Relaxed structures from a DFT study of a free-standing (011) film of 3 cation layers cut from antipolar orthorhombic (Pbca) HfO2; indexed on a 10.0 × 5.2 × 5.0 Å cell, bare

They can include metastable forms, forms that only their symmetry keeps from distorting, and reference structures, such as a clean host or a free molecule. Many lattices were held, and may come from another functional. Learned potentials proposed many of the starting structures, and made any amorphous part.

A film (12 Hf and 24 O atoms), relaxed in r2SCAN+rVV10:
36
Lattice="7.2538 0 0 0 9.9764 0 0 0 19.3" pbc="T T F"
O 6.787 7.373 6.989
O 1.503 0.776 7.054
O 1.666 5.359 7.212
O 5.459 0.45 7.37
Hf 3.369 0.6 7.685
O 6.567 3.35 7.731
O 4.913 5.376 7.685
O 3.763 8.233 7.712
Hf 7.206 1.454 8.035
O 3.578 2.508 8.013
Hf 7.129 5.713 8.037
Hf 3.096 6.299 8.115
Hf 5.773 8.49 8.146
Hf 4.907 3.658 8.862
O 1.337 6.965 9.212
O 7.085 9.701 9.325
O 5.858 7.075 9.531
O 3.136 0.069 9.564
O 3.474 5.059 9.734
O 0.754 2.086 9.768
O 6.775 4.712 9.975
O 5.274 1.978 10.089
Hf 1.701 8.647 10.438
Hf 3.511 1.312 11.183
Hf 0.834 3.501 11.153
Hf 6.731 0.724 11.263
Hf 6.657 6.443 11.265
O 3.027 7.499 11.295
O 1.699 0.386 11.616
O 2.844 3.245 11.586
Hf 3.239 5.59 11.613
O 0.039 8.34 11.568
O 1.15 5.438 11.928
O 4.941 0.373 12.087
O 5.105 5.765 12.244
O 7.078 2.383 12.311

A film (12 Hf and 24 O atoms), relaxed in r2SCAN+rVV10:
36
Lattice="7.2538 0 0 0 9.9764 0 0 0 19.1" pbc="T T F"
O 1.705 6.299 7.003
O 1.632 0.348 7.188
O 6.835 2.796 7.179
O 5.222 5.342 7.34
O 5.968 7.884 7.712
O 3.822 2.782 7.759
Hf 7.172 6.354 7.862
O 5.289 0.413 8.039
Hf 3.459 6.313 7.961
Hf 3.275 0.964 8.115
Hf 0.05 1.091 8.098
Hf 5.514 3.584 8.308
O 3.238 8.229 8.619
O 1.796 1.858 9.335
O 6.918 4.868 9.343
O 2.685 5.076 9.287
Hf 5.27 8.672 9.407
O 0.584 7.242 9.517
O 7.173 9.797 9.719
O 6.514 2.371 9.827
O 4.812 6.529 9.776
O 3.598 0.152 10.04
Hf 1.858 8.671 10.228
Hf 1.146 3.667 10.306
O 3.135 3.445 11.144
Hf 6.551 6.292 11.092
Hf 3.384 5.612 11.181
O 6.099 8.229 11.294
Hf 6.839 1.021 11.391
O 2.738 7.473 11.426
Hf 3.053 1.481 11.505
O 1.104 5.293 11.533
O 1.545 0.058 11.747
O 0.878 2.443 11.908
O 4.959 1.215 12.089
O 5.126 5.393 12.097

A film (12 Hf and 24 O atoms), relaxed in r2SCAN+rVV10:
36
Lattice="7.2538 0 0 0 9.9764 0 0 0 18.9" pbc="T T F"
O 1.672 0.656 7.006
O 1.331 5.645 7.005
O 3.715 3.433 7.246
O 6.541 8.422 7.247
O 4.849 0.46 7.333
O 5.409 5.447 7.331
O 6.755 2.501 7.441
O 3.504 7.488 7.437
Hf 7.034 0.537 7.524
Hf 3.222 5.523 7.522
Hf 3.178 1.572 7.889
Hf 7.078 6.56 7.888
Hf 4.708 8.641 8.348
Hf 5.548 3.653 8.35
O 2.003 2.265 9.416
O 3.317 5.139 9.449
O 0.998 7.253 9.415
O 3.315 9.782 9.45
O 6.944 0.151 9.451
O 4.625 2.265 9.485
O 6.941 4.793 9.45
O 5.63 7.253 9.484
Hf 1.921 8.642 10.549
Hf 1.081 3.653 10.551
Hf 3.451 1.572 11.012
Hf 6.805 6.561 11.011
Hf 6.849 0.535 11.378
Hf 3.407 5.525 11.376
O 7.131 2.5 11.463
O 3.128 7.49 11.459
O 1.782 0.459 11.568
O 1.222 5.449 11.566
O 2.914 3.434 11.652
O 0.088 8.421 11.653
O 4.958 0.657 11.895
O 5.299 5.645 11.894
